Relaxed structures from a DFT study of a Ga vacancy near the interface of HfO2 on GaN(0001)

They can include metastable forms and reference structures, such as a clean host or a free molecule. Learned potentials proposed many of the starting structures, and made any amorphous part.

A periodic cell (Ga74H4Hf36N75O73, charge +4, net moment 1 μB), relaxed in r2SCAN:
262
Lattice="11.4785 0 0 -0.4415 11.47 0 0.3635 -0.1144 23.3649" pbc="T T T"
N 6.764 0.464 0.05
N 8.966 2.671 0.119
N 5.803 3.449 0.068
N 2.604 4.058 0.074
N 10.977 4.809 0.148
N 4.922 6.434 0.117
N 1.838 7.063 0.109
N 10.269 7.92 0.076
N 1.011 10.309 0.061
N 7.006 8.667 0.167
N 8.022 5.69 0.295
N 9.326 10.976 0.269
N 3.715 1.038 0.378
N 4.113 9.426 0.355
N 0.55 1.739 0.687
Ga 4.412 4.629 0.712
Ga 0.565 8.461 0.693
Ga 8.84 9.119 0.691
Ga 8.519 0.916 0.799
Ga 5.449 1.692 0.843
Ga 7.56 3.848 0.808
Ga 1.262 5.308 0.781
Ga 9.839 6.174 0.843
Ga 5.917 10.147 0.778
Ga 2.733 10.719 0.839
Ga 2.356 2.32 0.866
Ga 10.67 3.082 0.902
Ga 3.544 7.586 0.857
Ga -0.363 11.378 0.923
Ga 6.649 6.9 0.975
N 4.477 4.63 2.709
N 1.36 5.37 2.745
N 0.521 8.444 2.695
N 8.893 9.203 2.709
N 5.826 10.022 2.74
N 8.508 0.817 2.768
N 5.427 1.589 2.777
Ga 0.555 1.779 2.845
N 7.609 3.856 2.785
N 9.792 6.159 2.8
N 3.59 7.669 2.785
N 2.722 10.717 2.781
N 2.371 2.337 2.865
N 10.674 3.1 2.891
N 6.686 6.91 2.864
N -0.367 11.403 2.869
Ga 6.743 0.32 3.415
Ga 3.661 1.031 3.387
Ga 5.824 3.383 3.39
Ga 2.72 4.141 3.381
Ga 8.04 5.635 3.449
Ga 4.907 6.385 3.424
Ga 1.801 7.157 3.383
Ga 10.225 7.953 3.386
Ga 7.15 8.72 3.405
Ga 4.068 9.458 3.392
Ga 0.978 10.172 3.449
Ga 8.929 2.579 3.486
Ga 11.103 4.881 3.464
Ga 9.335 10.965 3.45
N 3.824 0.818 5.284
N 5.854 3.34 5.348
N 2.772 4.39 5.289
N 1.807 7.19 5.349
N 4.075 9.419 5.343
N 6.765 0.272 5.365
N 11.095 4.88 5.42
N 8.017 5.631 5.398
N 4.929 6.403 5.369
N 10.208 7.937 5.362
N 7.161 8.713 5.364
N 0.955 10.2 5.397
N 9.435 11.029 5.416
N 9.03 2.563 5.454
Ga 5.447 1.559 5.983
Ga 7.625 3.84 6.025
Ga 4.543 4.608 5.997
Ga 1.338 5.438 6.037
Ga 9.759 6.167 6.047
Ga 6.693 6.925 6.014
Ga 3.582 7.651 5.999
Ga 0.469 8.419 6.043
Ga 5.824 9.959 6.006
Ga 2.72 10.633 6.006
Ga 8.516 0.781 6.064
Ga 8.915 9.218 6.052
Ga 0.174 0.002 6.161
Ga 10.762 3.163 6.213
N 1.091 1.979 6.446
N 1.916 2.198 7.603
N 5.286 1.51 7.901
N 4.393 4.554 7.914
N 5.749 9.924 7.95
N 2.635 10.64 7.932
N 8.401 0.736 8.008
N 7.511 3.811 7.967
N 1.282 5.369 7.981
N 9.705 6.125 8.007
N 6.611 6.883 7.971
N 3.521 7.634 7.952
N 0.419 8.384 7.997
N 8.828 9.16 8.008
N 10.564 3.088 8.144
N 10.998 11.421 8.072
Ga 3.483 0.98 8.4
Ga 2.592 4.045 8.425
Ga 5.726 3.288 8.53
Ga 6.615 0.223 8.595
Ga 8.786 2.518 8.647
Ga 7.931 5.607 8.609
Ga 4.836 6.357 8.582
Ga 1.767 7.141 8.627
Ga 3.997 9.408 8.598
Ga 0.873 10.156 8.627
Ga 0.321 1.715 8.742
Ga 11.008 4.896 8.718
Ga 10.127 7.892 8.693
Ga 7.06 8.664 8.656
Ga 9.246 10.909 8.716
N 3.518 1.026 10.342
N 5.733 3.269 10.445
N 2.678 4.007 10.386
N 6.618 0.207 10.536
N 4.806 6.361 10.537
N 3.96 9.424 10.547
N 0.859 10.179 10.545
N 8.817 2.474 10.61
N 7.895 5.578 10.558
N 1.738 7.111 10.601
N 7.041 8.676 10.614
N 0.482 1.756 10.655
N 11.027 4.87 10.708
N 10.11 7.868 10.659
N 9.289 10.927 10.673
Ga 5.286 1.5 11.074
Ga 2.304 2.272 11.124
Ga 10.589 3.046 11.131
Ga 7.463 3.769 11.069
Ga 4.445 4.545 11.076
Ga 1.41 5.264 11.116
Ga 6.583 6.886 11.149
Ga 2.636 10.733 11.052
Ga 8.348 0.667 11.223
Ga 3.506 7.657 11.181
Ga 0.401 8.424 11.16
Ga 11.498 -0.055 11.317
Ga 5.696 9.949 11.271
Ga 9.603 6.111 11.35
Ga 8.798 9.147 11.401
O 2.477 11.05 12.838
O 5.248 1.378 12.871
O 7.477 3.587 12.93
O 4.827 4.371 12.928
O 2.053 5.214 12.902
O 2.485 2.43 13.014
O 10.582 2.796 12.977
O 6.318 6.874 13.006
O 0.62 8.588 13.025
H 8.794 9.2 12.95
O 9.062 6.112 13.12
O 3.398 7.796 13.077
O 5.542 9.937 13.139
O 0.302 0.041 13.177
O 8.253 0.595 13.151
Hf 8.816 2.439 13.932
Hf 1.562 6.996 13.869
Hf 0.689 1.889 13.998
Hf 3.943 0.797 14.147
Hf 6.636 5.077 14.096
Hf 5.166 8.151 14.124
Hf 3.309 4.237 14.279
Hf 1.262 10.155 14.327
O 4.744 5.923 14.62
O 11.458 5.923 14.649
Hf 6.97 11.068 14.759
O 6.908 8.987 14.899
Hf 9.483 6.15 15.038
O 1.926 0.78 15.147
O 8.847 4.094 15.072
O 3.141 10.379 15.114
O 1.494 3.348 15.235
O 10.491 1.831 15.396
O 4.009 2.531 15.417
O 2.459 5.836 15.392
O 5.593 0.401 15.512
O 1.513 8.206 15.478
O 7.834 1.65 15.607
O 7.475 6.37 15.597
O 6.131 4.071 15.754
O -0.07 10.122 15.821
O 8.648 10.661 15.894
O 4.364 8.326 16.059
O 9.761 7.898 16.222
Hf 0.729 4.909 16.331
Hf 7.879 8.731 16.601
Hf 10.782 0.134 16.687
Hf 6.038 2.208 16.692
O 10.034 5.188 16.824
Hf 4.237 10.368 16.806
Hf 9.384 3.07 16.926
Hf 2.566 2.186 17.011
Hf 3.026 7.103 16.95
O 6.32 10.174 17.02
O 4.697 5.813 17.214
Hf 0.061 8.546 17.184
O 2.452 4.309 17.383
Hf 6.744 5.412 17.411
O 0.785 6.551 17.518
O 0.896 1.2 17.567
O 7.564 3.386 17.619
O 3.596 0.471 17.656
O 11.42 3.617 17.696
O 2.133 8.864 17.831
O 6.941 7.458 17.907
O 9.867 1.389 18.068
O 4.475 2.796 18.066
O 10.73 10.169 18.203
O 6.125 0.858 18.337
O 8.28 9.507 18.603
Hf 3.886 4.704 18.764
O 8.484 5.718 18.768
O 4.53 9.728 18.76
Hf 10.463 5.52 18.857
O 3.217 6.732 19.061
O 10.433 7.574 19.102
Hf 6.45 10.495 19.089
Hf 11.578 2.211 19.22
O 5.91 4.819 19.216
O 2.24 2.649 19.353
Hf 4.356 1.081 19.57
Hf 8.054 7.533 19.642
O 10.111 3.64 19.688
Hf 2.971 8.856 19.664
Hf 9.698 10.418 19.924
O 2.458 10.716 20.2
O 8.393 0.089 20.378
O 11.422 0.536 20.365
O 6.532 8.847 20.367
O 5.739 -0.031 20.692
O 5.531 2.439 20.692
O 1.399 5.126 20.718
O 1.433 7.864 20.787
O 3.956 4.697 20.919
O 10.078 5.851 21.05
O 9.102 8.703 20.996
Hf 6.211 4.31 21.127
O 6.984 6.383 21.144
O 11.266 9.768 21.122
O 7.957 3.306 21.24
Hf 10.906 7.763 21.27
O 4.063 7.996 21.253
Hf 7.123 1.248 21.419
O 2.887 1.41 21.442
O 0.276 2.83 21.376
Hf 2.216 3.343 21.374
Hf 2.703 6.426 21.416
Hf 1.104 11.28 21.472
Hf 10.032 3.889 21.692
Hf 5.958 7.895 21.971
H 9.747 10.899 22.619
H 3.998 0.988 22.722
H 8.294 5.783 22.661

A periodic cell (Ga74H4Hf36N75O73, charge +1, net moment 4 μB), relaxed in r2SCAN:
262
Lattice="11.4785 0 0 -0.4415 11.47 0 0.3635 -0.1144 23.3649" pbc="T T T"
N 6.725 0.415 0.071
N 8.953 2.602 0.076
N 5.784 3.376 0.071
N 2.57 3.97 0.114
N 10.979 4.727 0.138
N 4.898 6.377 0.107
N 1.838 7.026 0.116
N 10.253 7.873 0.091
N 0.999 10.25 0.098
N 0.57 1.589 0.196
N 7.002 8.634 0.2
N 4.17 9.342 0.206
N 8.013 5.637 0.264
N 9.331 10.924 0.317
N 3.674 0.975 0.371
Ga 4.378 4.569 0.699
Ga 0.559 8.425 0.685
Ga 8.818 9.075 0.708
Ga 2.802 10.585 0.744
Ga 8.488 0.845 0.771
Ga 10.733 2.916 0.804
Ga 7.552 3.788 0.769
Ga 1.26 5.268 0.774
Ga 9.837 6.11 0.815
Ga 5.844 10.076 0.83
Ga 5.405 1.625 0.852
Ga 2.25 2.2 0.879
Ga 6.632 6.859 0.932
Ga 3.557 7.6 0.868
Ga -0.337 11.376 0.972
N 8.476 0.762 2.746
N 7.582 3.815 2.749
N 4.454 4.572 2.703
N 1.353 5.319 2.742
N 0.514 8.389 2.698
N 8.884 9.134 2.716
N 2.729 10.655 2.741
N 5.393 1.541 2.787
N 2.278 2.254 2.847
N 10.683 3.005 2.781
N 9.779 6.101 2.775
N 6.667 6.855 2.841
N 3.578 7.614 2.805
N 5.827 9.975 2.792
N -0.37 11.407 2.873
Ga 6.72 0.27 3.416
Ga 3.623 0.968 3.357
Ga 0.514 1.745 3.43
Ga 8.908 2.534 3.399
Ga 5.803 3.334 3.377
Ga 2.7 4.065 3.353
Ga 11.085 4.803 3.398
Ga 8.022 5.589 3.419
Ga 4.891 6.332 3.413
Ga 1.797 7.102 3.384
Ga 10.224 7.894 3.372
Ga 7.133 8.664 3.4
Ga 4.059 9.41 3.388
Ga 0.984 10.132 3.41
Ga 9.312 10.908 3.4
N 3.785 0.807 5.276
N 0.277 1.697 5.344
N 5.814 3.308 5.342
N 2.76 4.302 5.281
N 6.72 0.231 5.366
N 8.895 2.526 5.372
N 11.082 4.824 5.373
N 8.011 5.594 5.377
N 4.919 6.356 5.367
N 1.809 7.117 5.358
N 10.212 7.884 5.351
N 7.13 8.646 5.363
N 4.052 9.387 5.355
N 0.949 10.145 5.375
N 9.32 10.913 5.363
Ga 8.475 0.735 6.019
Ga 5.421 1.526 5.986
Ga 7.58 3.812 5.999
Ga 4.522 4.573 6.009
Ga 1.332 5.357 6.032
Ga 9.769 6.113 6.015
Ga 6.685 6.874 6.01
Ga 3.581 7.613 6
Ga 0.481 8.372 6.023
Ga 8.885 9.139 6.026
Ga 5.81 9.915 5.999
Ga 2.703 10.62 6.015
Ga 11.089 11.383 6.023
Ga 10.632 3.083 6.063
N 5.392 1.493 7.913
N 7.579 3.797 7.949
N 4.493 4.57 7.937
N 5.799 9.908 7.95
N 2.709 10.657 7.948
N 11.527 -0.033 7.962
N 8.468 0.72 7.971
N 10.657 3.053 8.019
N 1.366 5.337 7.983
N 9.771 6.099 7.98
N 6.673 6.872 7.97
N 3.573 7.617 7.962
N 0.478 8.379 7.981
N 8.886 9.149 7.985
N 2.271 2.262 8.146
Ga 3.647 0.961 8.528
Ga 6.697 0.205 8.595
Ga 0.474 1.731 8.616
Ga 8.875 2.501 8.6
Ga 5.806 3.273 8.551
Ga 2.732 4.091 8.551
Ga 7.997 5.593 8.595
Ga 4.907 6.359 8.607
Ga 1.813 7.127 8.623
Ga 7.121 8.658 8.646
Ga 4.047 9.395 8.604
Ga 0.933 10.173 8.588
Ga 11.083 4.85 8.667
Ga 10.187 7.877 8.661
Ga 9.339 10.916 8.659
N 6.694 0.199 10.537
N 3.636 1.001 10.455
N 5.807 3.255 10.466
N 2.759 4.039 10.488
N 7.971 5.583 10.541
N 0.925 10.192 10.513
N 0.546 1.757 10.584
N 8.883 2.478 10.563
N 4.873 6.354 10.568
N 1.79 7.115 10.6
N 10.176 7.876 10.617
N 7.108 8.677 10.596
N 4.024 9.412 10.554
N 9.367 10.929 10.618
N 11.096 4.855 10.668
Ga 2.36 2.262 11.132
Ga 10.659 3.028 11.095
Ga 7.541 3.781 11.069
Ga 4.524 4.529 11.139
Ga 0.456 8.443 11.139
Ga 2.699 10.708 11.092
Ga 8.432 0.665 11.191
Ga 5.392 1.493 11.163
Ga 1.461 5.278 11.157
Ga 6.663 6.893 11.156
Ga 3.56 7.653 11.205
Ga 11.567 -0.031 11.279
Ga 9.689 6.117 11.318
Ga 5.763 9.939 11.286
Ga 8.867 9.154 11.366
O 10.588 2.801 12.94
O 7.508 3.664 12.929
H 8.849 9.241 12.914
O 2.493 11.033 12.866
O 5.353 1.288 12.958
O 2.495 2.386 13.016
O 4.814 4.225 12.954
O 2.075 5.266 12.953
O 6.407 6.897 12.992
O 0.618 8.627 13.006
O 0.321 0.082 13.141
O 8.296 0.607 13.108
O 9.227 6.225 13.085
O 3.384 7.869 13.083
O 5.623 9.928 13.139
Hf 8.809 2.464 13.924
Hf 1.533 7.045 13.899
Hf 0.695 1.937 13.998
Hf 6.465 5.105 14.1
Hf 3.916 0.829 14.171
Hf 5.136 8.04 14.19
Hf 1.227 10.197 14.347
Hf 3.366 4.352 14.357
O 4.714 6.033 14.623
O 11.439 5.978 14.678
Hf 6.882 11.079 14.655
Hf 9.433 6.186 15.024
O 6.822 9 14.97
O 8.93 4.108 15.067
O 1.881 0.811 15.16
O 1.49 3.417 15.201
O 3.085 10.446 15.164
O 10.459 1.847 15.377
O 2.421 5.92 15.433
O 5.561 0.398 15.544
O 7.753 1.698 15.536
O 3.98 2.541 15.454
O 1.454 8.28 15.483
O 7.436 6.336 15.586
O 6.035 4.098 15.782
O -0.148 10.165 15.808
O 8.555 10.719 15.871
O 4.298 8.38 16.116
O 9.701 7.94 16.233
Hf 0.7 4.95 16.332
Hf 10.71 0.179 16.681
Hf 6.009 2.227 16.707
Hf 7.836 8.83 16.652
Hf 9.368 3.14 16.921
O 9.992 5.257 16.858
Hf 4.195 10.393 16.852
Hf 2.522 2.213 17.042
Hf 2.988 7.133 17.007
O 6.246 10.182 17.112
Hf 0.001 8.594 17.188
O 4.656 5.861 17.31
O 2.432 4.348 17.367
Hf 6.684 5.464 17.425
O 0.723 6.596 17.521
O 0.847 1.201 17.554
O 7.537 3.45 17.598
O 11.395 3.601 17.614
O 3.554 0.517 17.703
O 6.893 7.51 17.914
O 2.065 8.91 17.86
O 9.803 1.434 18.051
O 4.431 2.832 18.101
O 10.649 10.209 18.202
O 6.119 0.924 18.352
O 8.21 9.578 18.656
Hf 3.833 4.733 18.797
O 8.428 5.804 18.807
O 4.44 9.832 18.839
Hf 10.407 5.628 18.86
O 3.077 6.728 19.074
O 10.424 7.66 19.12
Hf 6.39 10.572 19.148
Hf 11.532 2.26 19.194
O 2.148 2.708 19.328
O 5.872 4.854 19.251
Hf 4.321 1.151 19.621
O 10.068 3.72 19.629
Hf 7.931 7.593 19.708
Hf 2.862 8.943 19.709
Hf 9.649 10.485 19.95
O 11.401 0.574 20.325
O 2.353 10.743 20.337
O 8.362 0.173 20.421
O 6.452 8.929 20.432
O 5.71 0.057 20.736
O 5.54 2.511 20.692
O 1.353 5.125 20.706
O 1.349 7.91 20.827
O 3.898 4.709 20.956
O 9.042 8.757 21.006
O 10.062 5.903 21.067
O 4.003 7.936 21.123
Hf 6.159 4.413 21.157
O 6.902 6.464 21.171
O 11.175 9.87 21.239
O 11.679 2.862 21.293
O 7.933 3.418 21.264
Hf 10.842 7.839 21.292
O 2.958 1.491 21.352
Hf 2.145 3.353 21.418
Hf 2.632 6.448 21.392
Hf 7.09 1.335 21.482
Hf 1.448 -0.051 21.606
Hf 9.985 3.929 21.658
Hf 5.79 8.027 22.042
H 8.275 5.76 22.637
H 3.982 0.971 22.716
H 9.798 10.811 22.67

A periodic cell (Ga74H4Hf36N75O73, charge -1, net moment 2 μB), relaxed in r2SCAN:
262
Lattice="11.4785 0 0 -0.4415 11.47 0 0.3635 -0.1144 23.3649" pbc="T T T"
N 6.727 0.419 0.073
N 8.953 2.603 0.068
N 5.788 3.377 0.055
N 2.569 3.979 0.093
N 10.978 4.727 0.126
N 4.897 6.382 0.098
N 1.838 7.029 0.125
N 10.253 7.875 0.093
N 0.999 10.253 0.1
N 0.577 1.591 0.164
N 7.005 8.638 0.201
N 4.17 9.345 0.202
N 8.013 5.639 0.264
N 9.334 10.929 0.322
N 3.675 0.977 0.355
Ga 4.378 4.567 0.716
Ga 0.559 8.43 0.706
Ga 8.82 9.081 0.727
Ga 8.488 0.849 0.784
Ga 10.737 2.915 0.81
Ga 7.552 3.789 0.779
Ga 1.262 5.264 0.795
Ga 9.839 6.108 0.825
Ga 5.843 10.079 0.844
Ga 2.802 10.593 0.759
Ga 5.401 1.628 0.86
Ga 2.253 2.206 0.886
Ga 6.633 6.861 0.943
Ga 3.558 7.602 0.887
Ga -0.33 11.391 0.982
N 7.587 3.817 2.748
N 4.459 4.574 2.691
N 1.353 5.321 2.738
N 0.516 8.395 2.704
N 8.886 9.142 2.724
N 2.73 10.662 2.743
N 8.476 0.767 2.751
N 5.391 1.546 2.785
N 2.283 2.265 2.817
N 10.69 3.005 2.777
N 9.78 6.104 2.776
N 6.668 6.86 2.844
N 3.58 7.617 2.812
N 5.827 9.98 2.797
N -0.364 11.422 2.876
Ga 6.715 0.28 3.432
Ga 3.609 0.989 3.381
Ga 8.917 2.54 3.416
Ga 5.8 3.34 3.391
Ga 2.706 4.07 3.444
Ga 11.095 4.804 3.414
Ga 8.023 5.592 3.431
Ga 4.888 6.324 3.438
Ga 1.798 7.095 3.409
Ga 10.228 7.897 3.385
Ga 7.133 8.668 3.415
Ga 4.055 9.417 3.408
Ga 0.985 10.141 3.427
Ga 9.321 10.92 3.417
Ga 0.542 1.763 3.463
N 3.769 0.823 5.282
N 5.815 3.318 5.343
N 2.739 4.196 5.303
N 6.718 0.243 5.375
N 0.304 1.708 5.359
N 8.901 2.538 5.38
N 11.088 4.831 5.375
N 8.017 5.601 5.382
N 4.934 6.365 5.377
N 1.799 7.132 5.366
N 10.211 7.891 5.356
N 7.133 8.656 5.371
N 4.048 9.393 5.365
N 0.946 10.155 5.382
N 9.324 10.921 5.372
Ga 8.475 0.745 6.022
Ga 5.393 1.54 5.989
Ga 7.571 3.816 6
Ga 4.437 4.556 5.98
Ga 1.404 5.298 5.997
Ga 9.784 6.11 6.016
Ga 6.679 6.875 6.012
Ga 3.578 7.605 5.995
Ga 0.489 8.377 6.027
Ga 8.887 9.149 6.03
Ga 5.805 9.925 6.002
Ga 2.701 10.647 6.025
Ga 11.1 11.411 6.035
Ga 10.662 3.081 6.068
N 5.381 1.49 7.918
N 4.484 4.565 7.933
N 11.521 -0.035 7.974
N 8.463 0.72 7.977
N 2.253 2.234 8.025
N 10.655 3.049 8.027
N 7.577 3.796 7.955
N 1.37 5.331 7.977
N 9.769 6.101 7.983
N 6.671 6.872 7.977
N 3.574 7.617 7.964
N 0.477 8.378 7.989
N 8.883 9.15 7.99
N 5.798 9.909 7.955
N 2.71 10.656 7.958
Ga 3.584 1.012 8.509
Ga 5.79 3.274 8.535
Ga 2.706 3.995 8.484
Ga 6.681 0.215 8.59
Ga 0.545 1.747 8.584
Ga 8.884 2.503 8.594
Ga 11.097 4.846 8.644
Ga 7.996 5.591 8.588
Ga 4.894 6.338 8.589
Ga 1.813 7.106 8.604
Ga 7.117 8.657 8.641
Ga 4.039 9.398 8.598
Ga 0.935 10.177 8.582
Ga 10.189 7.877 8.655
Ga 9.343 10.921 8.654
N 6.696 0.195 10.54
N 3.652 0.988 10.467
N 5.808 3.248 10.465
N 2.761 4.038 10.474
N 7.972 5.582 10.543
N 0.928 10.19 10.518
N 0.54 1.751 10.602
N 8.883 2.478 10.57
N 4.874 6.35 10.566
N 1.79 7.113 10.601
N 10.175 7.875 10.62
N 7.108 8.674 10.598
N 4.026 9.406 10.557
N 9.366 10.923 10.622
N 11.095 4.855 10.664
Ga 2.365 2.26 11.084
Ga 10.666 3.024 11.082
Ga 7.537 3.777 11.057
Ga 4.512 4.519 11.112
Ga 1.468 5.267 11.127
Ga 6.658 6.888 11.144
Ga 0.46 8.441 11.129
Ga 2.705 10.714 11.083
Ga 8.434 0.664 11.178
Ga 5.387 1.485 11.163
Ga 3.56 7.647 11.19
Ga 11.569 -0.027 11.266
Ga 9.694 6.112 11.307
Ga 5.762 9.936 11.274
Ga 8.867 9.152 11.362
O 10.588 2.814 12.944
O 7.507 3.67 12.929
O 4.813 4.227 12.947
H 8.841 9.236 12.913
O 2.501 11.015 12.873
O 5.375 1.28 12.974
O 2.515 2.378 13.013
O 2.065 5.259 12.951
O 6.408 6.9 12.992
O 0.614 8.623 13.008
O 0.322 0.068 13.147
O 8.304 0.604 13.107
O 9.233 6.226 13.085
O 3.383 7.867 13.083
O 5.628 9.926 13.137
Hf 8.811 2.466 13.908
Hf 1.534 7.04 13.886
Hf 0.707 1.932 13.961
Hf 6.448 5.104 14.086
Hf 3.915 0.83 14.16
Hf 5.135 8.038 14.182
Hf 3.352 4.342 14.332
Hf 1.227 10.194 14.34
O 4.706 6.034 14.618
Hf 6.877 11.082 14.637
O 11.436 5.979 14.682
Hf 9.429 6.179 15.019
O 6.815 9.002 14.977
O 8.946 4.102 15.065
O 1.868 0.812 15.16
O 1.487 3.409 15.193
O 3.078 10.454 15.178
O 10.458 1.837 15.368
O 2.418 5.91 15.426
O 5.563 0.393 15.548
O 7.75 1.704 15.529
O 3.98 2.535 15.458
O 1.461 8.27 15.482
O 7.434 6.328 15.583
O 6.038 4.097 15.778
O 11.327 10.152 15.806
O 8.549 10.72 15.869
O 4.296 8.383 16.117
O 9.694 7.936 16.236
Hf 0.698 4.941 16.324
Hf 10.719 0.181 16.665
Hf 6.007 2.228 16.697
Hf 7.833 8.839 16.655
Hf 9.369 3.132 16.911
O 9.992 5.251 16.864
Hf 4.194 10.397 16.857
Hf 2.514 2.214 17.039
Hf 2.983 7.132 16.993
O 6.241 10.176 17.128
Hf -0.003 8.588 17.189
O 4.657 5.858 17.303
O 2.428 4.35 17.366
Hf 6.682 5.463 17.422
O 0.716 6.588 17.518
O 0.851 1.181 17.558
O 7.539 3.452 17.595
O 11.4 3.57 17.582
O 3.553 0.521 17.708
O 6.89 7.511 17.912
O 2.056 8.907 17.862
O 9.801 1.424 18.043
O 4.43 2.836 18.102
O 10.643 10.207 18.197
O 6.121 0.925 18.346
O 8.204 9.582 18.663
Hf 3.829 4.74 18.798
O 8.426 5.815 18.808
O 4.432 9.836 18.846
Hf 10.402 5.642 18.857
O 3.076 6.731 19.058
O 10.438 7.671 19.117
Hf 11.532 2.258 19.189
Hf 6.386 10.575 19.159
O 2.134 2.712 19.315
O 5.87 4.862 19.252
Hf 4.327 1.163 19.618
O 10.079 3.732 19.616
Hf 7.916 7.598 19.715
Hf 2.858 8.928 19.712
Hf 9.651 10.486 19.948
O 11.403 0.573 20.322
O 8.363 0.177 20.428
O 6.443 8.93 20.441
O 2.35 10.719 20.358
O 5.713 0.068 20.738
O 5.549 2.517 20.686
O 1.369 5.122 20.714
O 1.353 7.896 20.838
O 3.905 4.707 20.952
O 9.042 8.755 21.002
O 10.067 5.91 21.061
O 4.006 7.921 21.117
Hf 6.157 4.42 21.167
O 6.903 6.467 21.173
O 11.173 9.87 21.238
O 2.962 1.494 21.326
O 11.671 2.865 21.279
O 7.937 3.428 21.254
Hf 10.845 7.842 21.305
Hf 2.138 3.35 21.433
Hf 2.639 6.442 21.426
Hf 7.094 1.347 21.494
Hf 1.449 -0.052 21.62
Hf 9.99 3.933 21.662
Hf 5.783 8.031 22.065
H 8.274 5.764 22.637
H 3.992 0.965 22.702
H 9.796 10.817 22.675
